With RPBE, we obtain for a near-interface Si dangling bond with three Si back-bonds at HfO2/Si(001) (0.6 Å into the Si from interface 1, the upper (001) face of Si against HfO2, total charge 0, reaction: Si-H + H2O → Si-OH + H2) (remark: one path at one site in one model; not checked against measurements) a forward barrier of 1.59 eV, a reverse barrier of 1.52 eV and a reaction energy (final less initial state) of 0.07 eV.
Calculations on a Si dangling-bond centre with three Si neighbours near the interface of SiO2 and Si0.75Ge0.25(001) strained to Si (0.8 Å into the Si0.75Ge0.25 from interface 2, total charge 0, reaction: Si-H + NH3 → Si-NH2 + H2) with RPBE (remark: one path at one site in one model; not checked against measurements) yield a forward barrier of 0.93 eV, a reverse barrier of 0.89 eV and a reaction energy (final less initial state) of 0.05 eV.
Calculations on an N dangling bond (backed by two Ga and one Al) near the interface of SiO2 on the polar faces of Al0.25Ga0.75N (0.8 Å into the Al0.25Ga0.75N from interface 2, the N face, (000-1), of Al0.25Ga0.75N against SiO2, total charge 0, reaction: N-H + H′2 → N-H′ + HH′) with hybrid DFT (HSE06) (remark: one path at one site in one model; not checked against measurements) yield a forward barrier of 2.23 eV, a reverse barrier of 2.23 eV and a reaction energy (final less initial state) of 0.00 eV.
With hybrid DFT (HSE06), we obtain for V_N near the interface of coherently strained Al0.25Ga0.75N on GaN(0001) (1.0 Å into the Al0.25Ga0.75N from interface 1, the Ga face, (0001), of GaN against Al0.25Ga0.75N, total charge +1, reaction: the N vacancy + H2 → 2 H on its cations) (remark: one path at one site in one model; not checked against measurements) a forward barrier of 0.18 eV, a reverse barrier of 1.94 eV and a reaction energy (final less initial state) of -1.77 eV.
With DFT (r2SCAN), we obtain for an O vacancy near the interface of SiO2 on the ±c polar faces of 4H-SiC (3.5 Å into the amorphous SiO2 from interface 1, the Si face, (0001), of 4H-SiC against SiO2, total charge 0, reaction: Si-Si + a free H atom → Si• + H-Si, or a bridge of H) (remark: one path at one site in one model; the start is hardly a minimum; the reactants have a lower arrangement; not checked against measurements) a forward barrier of 0.01 eV.
With r²SCAN+rVV10, we obtain for an As dangling bond (backed by two Ga) near the interface of Al2O3 on As-terminated GaAs(001) (0.7 Å into the GaAs from interface 1, the upper As-terminated (001) face of GaAs against Al2O3, total charge 0, reaction: among the atoms of As• + HCl, a step that breaks Cl-H and forms As-H and Al-Cl) (remark: one path at one site in one model; a more direct path may be much lower; not checked against measurements) a forward barrier of 0.18 eV.
With r²SCAN+rVV10, we obtain for oxygen vacancy near the Al2O3/Si(001) interface (2.8 Å into the amorphous Al2O3 from interface 1, the upper (001) face of Si against Al2O3, total charge 0, reaction: the O vacancy + H2 → 2 H on its cations) (remark: one path at one site in one model; not checked against measurements) a forward barrier of 0.71 eV, a reverse barrier of 1.85 eV and a reaction energy (final less initial state) of -1.14 eV.
With HISS, we obtain for a near-interface Ga-O bond (regular, non-defective) in SiO2 on polar-face GaN (0.0 Å into the GaN from interface 1, the Ga face, (0001), of GaN against SiO2, total charge 0, reaction: among the atoms of Ga-O + HF, a step that breaks Ga-O, Ga-F and O-H and forms Ga-F, Ga-O and O-H) (remark: one path at one site in one model; a more direct path may be much lower; not checked against measurements) a forward barrier of 0.56 eV and a reverse barrier of 1.26 eV.
With DFT (r2SCAN), we obtain for a Ge dangling bond bonded to two O atoms and one Ge atom near the interface between GeO2 and Ge(001) in model 2 (1.1 Å into the amorphous GeO2 from interface 1, total charge 0, reaction: Ge-H + H2O → Ge-OH + H2) (remark: one path at one site in one model; an end point may not be fully relaxed; not checked against measurements) a forward barrier of 1.60 eV, a reverse barrier of 1.27 eV and a reaction energy (final less initial state) of 0.33 eV.
Calculations on oxygen vacancy near the a-ZrO2/a-Al2O3 interface (5.4 Å into the amorphous ZrO2 from interface 1, total charge 0, reaction: the O vacancy + H2 → 2 H on its cations) with HISS (remark: one path at one site in one model; the start was held apart, and is no minimum; the H2 is bound to the site; a doubtful saddle; no saddle lies above both ends; the climb out of an intermediate well exceeds this barrier; more than one step, with one saddle converged; not checked against measurements) yield a forward barrier of 0.00 eV.
With hybrid DFT (HSE06), we obtain for a Si dangling bond (backed by two O and one Si) near the interface of SiO2 on Si(001) (model 2) (0.9 Å into the amorphous SiO2 from interface 1, total charge 0, reaction: Si-Cl + H2O → Si-OH + HCl) (remark: one path at one site in one model; not checked against measurements) a forward barrier of 1.45 eV, a reverse barrier of 1.66 eV and a reaction energy (final less initial state) of -0.21 eV.
With r²SCAN+rVV10, we obtain for a near-interface Si dangling bond with one Ge and two Si back-bonds at SiO2-covered Si0.5Ge0.5(001) strained to Si (0.8 Å into the Si0.5Ge0.5 from interface 2, total charge 0, reaction: Si• + HCl → Si-Cl + H) (remark: one path at one site in one model; a route with other bond changes is lower; the released atom ends up bonded, not free; more than one step, with one saddle converged; not checked against measurements) a forward barrier of 0.44 eV and a reverse barrier of 1.41 eV.
With DFT (r2SCAN), we obtain for a Ga DB (As_2O back-bonded) near Al2O3/In0.5Ga0.5As(001) with cation termination (0.5 Å into the In0.5Ga0.5As from interface 1, the upper cation-terminated (001) face of In0.5Ga0.5As against Al2O3, total charge 0, reaction: Ga-H + H′2 → Ga-H′ + HH′) (remark: one path at one site in one model; not checked against measurements) a forward barrier of 1.33 eV, a reverse barrier of 1.32 eV and a reaction energy (final less initial state) of 0.02 eV.
With DFT (r2SCAN), we obtain for a host oxygen atom close to the amorphous SiO2/β-Ga2O3(-201) interface (5.7 Å into the amorphous SiO2 from interface 1, total charge +1, reaction: O-H → H on another O, sought towards the channel's middle) (remark: one path at one site in one model; not checked against measurements) a forward barrier of 1.18 eV, a reverse barrier of 0.98 eV and a reaction energy (final less initial state) of 0.20 eV.
With RPBE, we obtain for a threefold-coordinated Ga atom with one dangling bond and three N neighbours, near the interface between HfO2 and GaN(0001) (0.7 Å into the GaN from interface 1, the Ga face, (0001), of GaN against HfO2, total charge 0, reaction: Ga-H → bare Ga + H on a nearby anion) (remark: one path at one site in one model; not checked against measurements) a forward barrier of 1.73 eV.
Calculations on oxygen vacancy near the a-HfO2/a-SiO2 interface (model 2) (1.0 Å into the amorphous HfO2 from interface 1, total charge 0, reaction: the O vacancy + H2 → 2 H on its cations) with RPBE (remark: one path at one site in one model; the H2 is bound to the site; the start is hardly a minimum; not checked against measurements) yield a forward barrier of 0.03 eV and a reaction energy (final less initial state) of -1.15 eV.
Calculations on a regular Zn-O bond near the interface of amorphous Al2O3 on amorphous In3GaZn2O8 (0.6 Å into the amorphous In3GaZn2O8 from interface 2, total charge 0, reaction: Zn-O + H2 → Zn-H + H-O) with RPBE (remark: one path at one site in one model; may include a change elsewhere in the stack; the top is that of the reactants' approach, before the bond breaks; the reactants have a lower arrangement; not checked against measurements) yield a forward barrier of 0.19 eV.
With hybrid DFT (HSE06), we obtain for a near-interface Ge dangling bond with three Ge back-bonds at HfO2/Ge(001) (0.7 Å into the Ge from interface 2, the lower (001) face of Ge against HfO2, total charge 0, reaction: Ge-H + H2O → Ge-OH + H2) (remark: one path at one site in one model; may include a change elsewhere in the stack; not checked against measurements) a forward barrier of 1.52 eV, a reverse barrier of 1.66 eV and a reaction energy (final less initial state) of -0.14 eV.
Calculations on a dangling bond on Si bonded to two O and one Ge, near the interface between SiO2 and the underlying Ge(001) (1.1 Å into the amorphous SiO2 from interface 2, total charge 0, reaction: Si• + H2 → Si-H + H) with DFT (r2SCAN) (remark: one path at one site in one model; the bonds that change differ from those named; the released atom ends up bonded, not free; an end point may not be fully relaxed; the path dips below its start; the same calculation in HSE06 missed its lab check) yield a forward barrier of 1.62 eV and a reaction energy (final less initial state) of 0.22 eV.
Calculations on intact La–O bond near the amorphous La2O3/amorphous SiO2 interface (0.1 Å into the amorphous SiO2 from interface 1, total charge 0, reaction: La-O + H2O → La-OH + H-O) with r²SCAN+rVV10 (remark: one path at one site in one model; the bonds that change differ from those named; an end point may not be fully relaxed; not checked against measurements) yield a forward barrier of 2.70 eV, a reverse barrier of 0.16 eV and a reaction energy (final less initial state) of 2.54 eV.
Calculations on nitrogen vacancy (V_N) in the vicinity of the Al2SiO5/GaN(0001) interface (0.8 Å into the GaN from interface 2, the N face, (000-1), of GaN against Al2SiO5, total charge +2, reaction: H in the N vacancy → the vacancy + H on a nearby anion) with DFT (r2SCAN) (remark: one path at one site in one model; may include a change elsewhere in the stack; not checked against measurements) yield a forward barrier of 2.10 eV, a reverse barrier of 0.37 eV and a reaction energy (final less initial state) of 1.74 eV.
With r²SCAN+rVV10, we obtain for an O vacancy near the interface of monoclinic ZrO2(001) on amorphous SiO2 (0.2 Å into the monoclinic ZrO2 from interface 1, total charge 0, reaction: the O vacancy + H2 → 2 H on its cations) (remark: one path at one site in one model; not checked against measurements) a forward barrier of 0.62 eV, a reverse barrier of 1.58 eV and a reaction energy (final less initial state) of -0.96 eV.
Calculations on a trivalent silicon defect (neighbors: 2 Ge + 1 O) near the interface of Si-lattice-matched strained Si0.75Ge0.25(001) with a HfO2-on-SiO2 dielectric (0.4 Å into the Si0.75Ge0.25 from interface 4, the lower (001) face of Si0.75Ge0.25 against SiO2, total charge 0, reaction: Si-H + H2S → Si-SH + H2) with RPBE (remark: one path at one site in one model; not checked against measurements) yield a forward barrier of 1.44 eV.
Calculations on V_N near the interface of coherently strained Al0.5Ga0.5N on GaN(0001) (1.0 Å into the Al0.5Ga0.5N from interface 1, the Ga face, (0001), of GaN against Al0.5Ga0.5N, total charge +2, reaction: H in the N vacancy → the vacancy + H on a nearby anion) with hybrid DFT (HSE06) (remark: one path at one site in one model; not checked against measurements) yield a forward barrier of 2.35 eV.